{"formula": "hexagonal GaN", "case": "Fe_Ga–S_N, charge +1, spin 5/2, about C3v symmetry, nucleus: Ga with 4 N at 1.94 to 1.98 Å, 4.77 Å from the atom with the most spin", "xc": "DD-PBE0 on HSE06 geometries", "remark": "the isotropic part lacks core polarization", "isotropic ⁶⁹Ga hyperfine coupling a [MHz]": 3.10, "axial ⁶⁹Ga hyperfine coupling b (A∥ = a + 2b) [MHz]": 0.66}